Calculations on a Ti dopant on a Hf site adjacent to an interstitial H atom (Ti_Hf–H_i) in ordered Hf0.5Zr0.5O2 (Pc, No. 7) (polar orthorhombic phase, Hf and Zr in alternate (001) planes, charge -2, spin 1/2, about C1 symmetry, nucleus: Ti with 7 O at 2.05 to 2.51 Å, part of the defect and with the most spin) with hybrid DFT (HSE06) (remark: transition-metal guests' couplings missed their lab check; much of the isotropic part may be the PAW potential's error; the orbital term is left out, and may be large) yield a ⁴⁷Ti Fermi contact term a_iso of 46.3 MHz.
With DFT (r2SCAN), we obtain for an ordered alloy with Ag substituting for 1 of 16 W atoms in W (Im-3m, No. 229) (charge-neutral W15Ag cell with Pm-3m symmetry, uniaxial tensile loading along [100], all other stress components relaxed to zero) a true stress at 15% elongation of 24.0 GPa, a true stress at 16.3% elongation of 24.1 GPa, a true stress at 17.5% elongation of 24.1 GPa, a true stress at 18.1% elongation of 23.4 GPa, a true stress at 18.8% elongation of 22.5 GPa and a true stress at 20% elongation of 19.6 GPa.
With HSE06 on r²SCAN geometries, we obtain for the recoil ejection of SiCl from the surface of Si0.5Ge0.5(100)-(2×1), with one H on each dimer atom, then modified (H replaced by Cl: 4.9 per nm²) (kick along the outward normal to the group SiCl as a whole, which has 3 Si-Ge bonds to the surface and whose Si lies 2.03 Å below the highest atom, 1.22 nm² cell at 0 K) (remark: not checked against measurements) a ΔE for removal of neutral SiCl to infinity (all atoms frozen) of 5.84 eV.
With r²SCAN+rVV10, we obtain for the band of the antisymmetric Ge-H stretch of GeH3 bonded to Ge (2 modes per cell) at the reacting site after the step Ge2H6(g) → Ge2H5* + H* (at the two atoms of one dimer (bare Si and bare Ge)) on otherwise hydrogen-saturated 2×1 silicon (001) surface (cell area 2.4 nm²) (remark: the product may have lower forms) a harmonic vibrational frequency (intensity-weighted average) of 2148 cm⁻¹, an anharmonicity-corrected wavenumber (Morse model) of 2071 cm⁻¹ and a ν̃_harm with H replaced by ²H of 1531 cm⁻¹.
Calculations on the reaction O-H* + O-Si(SiCl3)Cl2* → (O)2Si(SiCl3)Cl* + HCl (later ligand exchange; following O-H* + Si2Cl6 → O-Si(SiCl3)Cl2* + HCl; the grafted Si is bonded to one OH of the surface; SiCl3 = trichlorosilyl) on (-111) surface of monoclinic HfO2, hydroxylated with 2.3 terminal and 2.3 bridging OH per nm² (1.31 nm² supercell) with r²SCAN+rVV10 (remark: a surface group had already gained or lost an atom, unlike in the equation; the saddle covers only part of the step; the starting fragment isn't quite the equation's) yield a zero-point-energy contribution to the activation barrier of -0.14 eV.
With PBE0-D3(BJ)/SMD//B3LYP-D4 with 12 explicit outer waters, we obtain for the displacement of 2 H2O from aqueous [Ga(H2O)6]³⁺ by one C7H4O3²⁻ ion to form [Ga(C7H4O3)(H2O)4]⁺ (ligand, in any protonation state: salicylate) (remark: the same calculation in ωB97M-V/SMD missed its lab check; the method's mean absolute error on like measurements is 3.3 log units) a decadic logarithm of the complexation constant at 25 °C of 17.7.
With RPBE//rev-vdW-DF2, we obtain for the reaction IrF* → Ir* + F* on Si-terminated IrSi(011) (axes b < a < c) precovered with 5.1 F per nm² (surface cell area 1.57 nm²) (remark: the surface itself rearranges) an ETS − EIS, with the adsorbed reactant as initial state of 0.59 eV.
With PBEsol on HSE06 geometries, we obtain for interstitial Rh in beta-Si3N4 (P63/m) (charge 0, spin 1/2, about C1 symmetry, nucleus: Rh with 4 N at 2.38 to 2.58 Å and 2 Si at 2.52 to 2.72 Å, part of the defect and with the most spin) a spin density integrated over the atom's Voronoi cell of 0.815 electrons.
Calculations on the surface reaction CC(O)CHCO_ads → OCCHCO_ads + C_ads over Rh(100) with harmonic transition-state theory on RPBE//rev-vdW-DF2 yield a log10 k_fwd (s⁻¹) at 200 °C of 4.5, a log10 k_fwd (s⁻¹) at 300 °C of 6.1, a log10 k_fwd (s⁻¹) at 400 °C of 7.3 and a 300 °C reverse rate constant per site at unit coverages, log10(k/s⁻¹) of 1.2.
With RPBE, we obtain for SiO2 (P4_12_12, No. 92) (low cristobalite, [100] uniaxial tensile loading, transverse and shear stresses relaxed) (remark: past the peak, where the crystal may have given way) a true stress at 34.4% elongation of 36.3 GPa.
Calculations on silicon interstitial close to the SiO2/Si3N4 interface (d = 6.6 Å from interface 2 into the a-Si3N4, bonded to 4 N (charge +4), bonded to 1 H, 2 N and 1 Si (charge -2)) with hybrid DFT (HSE06) (remark: one site in one model; a metastable level; the glass itself may hold the carrier; includes a wider rearrangement of the stack; the defect moves or rebonds away from this site; not converged with the cell's size; its depth differs with its charge; this method missed its lab check; includes rebonding) yield a charge transition level above the a-Si3N4 VBM for -1 → 0, at the fixed geometry of the initial charge state of 1.28 eV, a reorganization energy in the final charge state, q = -1 → 0 of 2.29 eV and a mass-weighted structural difference between the equilibrium geometries in charge states 0 and -1 of 22.4 amu^½ Å.
Calculations on NiCp2 adsorbed on bare monoclinic ZrO2(-111) (adsorbed as the whole molecule, 0.75 per square nanometre) with rev-vdW-DF2//r²SCAN+rVV10 (remark: not checked against measurements) yield an adsorption energy, defined as E(adsorbate/surface) − E(surface) − E(free adsorbate) of -0.83 eV.
Calculations on the band of the bend of OH bonded to two Al (the highest in wavenumber of 3 such; 2 modes per cell) at the reacting site after the step O-H* + (O)2HfCl2* → (O)3HfCl* + HCl (earlier: HfCl4 binds at O-H and loses Cl as HCl, then the grafted group loses Cl as HCl to another O-H) on hydroxylated α-Al2O3(0001) (15.3 bridging OH/nm²) (cell area 1.4 nm²) with rev-vdW-DF2 (remark: such values missed their lab check in r2SCAN+rVV10; the product may have lower forms) yield a harmonic vibrational frequency (intensity-weighted average) of 1032 cm⁻¹.
Calculations on an Y substitutional (Y_C) in C (Fd-3m, No. 227) (charge +2, spin 3/2, about C3v symmetry, nucleus: C with 4 C at 1.51 to 1.57 Å and 1 Y at 2.39 Å, 1.51 Å from the atom with the most spin, mean of 3 alike) with DD-PBE0 on HSE06 geometries (remark: the ground state is unsure) yield an isotropic HFCC for ¹³C of -4.09 MHz, a b(¹³C) (where A∥ = a + 2b) of 0.87 MHz and a spin density integrated over the atom's Voronoi cell of 0.010 electrons.
Calculations on Ge (P6_3/mmc, No. 194) (hexagonal-diamond structure, in tension along [10-10], other stresses relaxed) with DFT (r2SCAN) yield a lateral strain in the [-12-10] direction at 15% elongation of -2.4 %, a lateral strain in the [-12-10] direction at 17.5% elongation of -2.9 %, a lateral strain in the [-12-10] direction at 20% elongation of -3.6 %, a lateral strain in the [-12-10] direction at 22.5% elongation of -4.4 % and a lateral strain in the [-12-10] direction at 25% elongation of -5.4 %.
Calculations on a Rh dopant on a Nb site (Rh_Nb) in NbAl3 (I4/mmm, No. 139) with optB86b-vdW on r²SCAN geometries (remark: not checked against measurements) yield a solution energy of Rh relative to bulk Rh and bulk Nb of 0.14 eV.
Calculations on those unreacted O-H bonds that were held in place (4 per cell) around the step O-H* + HfCl4 → O-HfCl3* + HCl on amorphous InGaZnO4 surface carrying 6.9 × 10¹⁴ OH/cm² (cell area 1.2 nm²) with finite-field PBEsol (remark: not checked against measurements; one small patch, and a learned potential made the glass; each bond is taken as a local mode) yield a total IR intensity of their stretching modes before the reaction step (electric field normal to the surface) of 63 km/mol.
Calculations on the gas-phase abstraction Rh(MeCp)(chd) + OH → Rh(cyclo[C(CH2)CHCHCHCH])(chd) + H2O (chd: 1,3-cyclohexadiene) with r²SCAN-D4//ωB97X-D3(BJ) (remark: the same calculation in ωB97M-V missed its lab check on transition metals' reaction enthalpies) yield an enthalpy change from reactants to products at 298 K of -118.5 kJ mol⁻¹.
Calculations on the gas-phase abstraction Ru(CH3)Cp(CO)2 + CH3 → Ru(CH2)Cp(CO)2 + CH4 with r²SCAN-D4//ωB97X-D3(BJ) (remark: the same calculation in ωB97M-V missed its lab check on activation energies) yield an enthalpy barrier at 298 K with respect to the free reactants on the doublet potential energy surface of 30.1 kJ mol⁻¹.
Calculations on solid Fe(C14H16) (C14H16 has SMILES CC(CCc1ccc[cH-]1)c1ccc[cH-]1) (molecular solid crystallizing in P21/c, primitive cell containing 4 formula units) with r²SCAN-D4//rev-vdW-DF2 (remark: the same calculation in rev-vdW-DF2 missed its lab check on differences between like compounds; melting and decomposition are ignored; this method overstates metal-organics' vapor pressures, on average over tenfold) yield a log₁₀(P_sat/Pa) at 25 °C of 0.8, a log₁₀(P_sat/Pa) at 75 °C of 3.0, a log₁₀(P_sat/Pa) at 125 °C of 4.6 and a sublimation point at 1 Torr of 326 K.
Calculations on an ordered alloy with Sn on 1 of 16 Ru sites in Ru (P63/mmc) (neutral Ru15Sn cell of symmetry P-6m2, in tension along [0001], other stresses relaxed) with RPBE yield a true stress at 1% elongation of 4.14 GPa, a true stress at 2.5% elongation of 9.88 GPa, a true stress at 5% elongation of 18.2 GPa, a true stress at 7.5% elongation of 24.4 GPa, a true stress at 10% elongation of 27.6 GPa and a true stress at 12.5% elongation of 27.9 GPa.
With ωB97M-V/C-PCM//B3LYP-D4, we obtain for the aqueous cleavage of the Si-As bond of SiH2(OH)-AsH2 (a cluster model of arsenic-doped silicon) by HF with H3O⁺ (extra explicit H2O: 3, etchant: 1 mol/L, preassociated, mechanism: associative) (remark: this method missed its lab check; the change with temperature is unreliable) a lg(k/s⁻¹) per bond from Eyring theory at 80 °C and c(preassociated etchant) = 1 mol/L of 2.4.
Calculations on the gas-phase MoO2F2 + TiCl4 ligand-exchange product complex before dissociation into MoO2ClF and TiCl3F (multiplicity: singlet) with ωB97M-V//ωB97X-D3(BJ) (remark: not checked against measurements) yield a H − H(separated reactants) at 298 K of -29.9 kJ mol⁻¹.
With ωB97X-D3(BJ), we obtain for the reactant complex of the gas-phase ligand exchange MoI4 + SiH2Cl2 → MoHI3 + SiHCl2I (triplet) a distance between the Mo and I atoms whose bond is broken in the reaction of 2.53 Å, a Mayer bond order (MBO) of the Mo–I bond cleaved during the reaction of 1.25, a distance between the Si and H atoms whose bond is broken in the reaction of 1.47 Å, a Mayer bond order (MBO) of the Si–H bond cleaved during the reaction of 0.94, a r_Mo–H (bond formed during the reaction) of 4.02 Å and a molybdenum-hydrogen bond order from Mayer analysis for the bond that the reaction forms of 0.00.
With DFT-PBEsol, we obtain for an interstitial Mg atom (Mg_i) in zinc-blende AlP (F-43m, No. 216) (charge state +2) an on-site IFC of Mg (isotropic) of 9.5 eV/Å².
Calculations on Ge on Al's site next to Si on Al's site in wurtzite AlN (P63mc) (charge +1, spin 1/2, about Cs symmetry, nucleus: N with 3 Al at 1.90 to 1.91 Å and 1 Ge at 1.93 Å, 1.93 Å from the atom with the most spin, mean of 2 alike) with hybrid DFT (HSE06) (remark: this charge is never the stable one) yield a p-orbital spin population in the atom's PAW sphere of 0.032 electrons.
With HSE06 on r²SCAN+rVV10 geometries, we obtain for polar Pca2₁ orthorhombic Hf0.5Zr0.5O2 (+1% biaxially strained (011) film, disorder represented by a single Hf16Zr16O64 SQS, concerted polarization flip, polar and spacer layers exchanging roles) a computed Eg (at the transition state) of 6.04 eV.
Calculations on a free-standing (100) slab, 1.28 nm thick, of NiSi (Pnma, No. 62) (slab of 20 atomic layers cleaved to leave Si 0.87 Å above the underlying Ni plane on each face, upper face carrying an ordered array of 5.4 O adatoms per nm²) with DFT (r2SCAN) yield a separation of atomic planes 1 and 2 from the top after relaxation of 0.981 Å, a separation of atomic planes 2 and 3 from the top after relaxation of 0.052 Å and a separation of atomic planes 3 and 4 from the top after relaxation of 0.873 Å.
With DFT (r2SCAN), we obtain for gallium at the coincidence-lattice interface between the (110) face of Mo and the (0001) face of Ru (most stable site, one solute atom per 1.05 nm², matched at 15:16 surface cells, rotated by 24.7°, Ru strained by 3% and 0.9%) (remark: an idealized interface, with no sites tried inside the Ru) a minimum Ga-Ru distance from the solute of 2.50 Å, a minimum Ga-Mo distance from the solute of 2.63 Å, a Bader charge of the Ga solute of -0.16 e and a Ga solute Voronoi volume of 15.9 Å^3.
With transition-state theory on r²SCAN+rVV10 with RPBE's prefactor, we obtain for a single Ru adatom on a single pseudomorphic layer of Cu on Co(0001) (remark: not checked against measurements; the added element's arrangement is assumed; only a scale, as the barrier is under 3 kT) an adatom hop rate per path along the easy diffusion direction at 25 °C of 5.1e+11 s⁻¹, an adatom hop rate per path along the easy diffusion direction at 100 °C of 6.3e+11 s⁻¹ and an adatom hop rate per path along the easy diffusion direction at 250 °C of 8e+11 s⁻¹.
Calculations on an interstitial H atom (H_i) in Ti5Si3 (P6_3/mcm, No. 193) (H at its preferred site, with 6 Ti in its coordination shell) with DFT (r2SCAN) yield a lowest of the three local vibrational mode energies of H (host atoms fixed) of 86 meV, a ħω_2 of H in the frozen host (ω1 ≤ ω2 ≤ ω3) of 87 meV and an energy of the highest of the three local vibrational modes of H in a frozen host lattice of 87 meV.
With DFT (r2SCAN), we obtain for a free-standing 0.92 nm diameter [110] nanowire of Nb3Al (Pm-3n) (28 atoms per repeat, as Al7Nb21) (remark: magnetic here, unlike the bulk, perhaps spuriously) a mean change in bond length after relaxation, relative to the as-cut structure of -2.9 % and a greatest width of the nanowire between atomic centres of 8.4 Å.